* Al/Ru-terminated RuAl(110) with adsorbed Al(C2H5)Cl2: detailed balance with unit sticking on r2SCAN+rVV10//rev-vdW-DF2 (remark: the same calculation in rev-vdW-DF2 missed its lab check on binding energies; the slab's lower magnetic state isn't used) log10 of the rate constant for desorption in s⁻¹ at 200 °C -10.1, log10 of the rate constant for desorption in s⁻¹ at 300 °C -5.2, log10 of the rate constant for desorption in s⁻¹ at 400 °C -1.8
* C6H6(ads) on the mixed Si–Ti termination of C54-TiSi2(131) (unit cell edges a < b < c): detailed balance with unit sticking on rev-vdW-DF2 (remark: this method missed its lab check on binding energies) log10 of the rate constant for desorption in s⁻¹ at 200 °C 2.0, log10 of the rate constant for desorption in s⁻¹ at 300 °C 4.5, log10 of the rate constant for desorption in s⁻¹ at 400 °C 6.3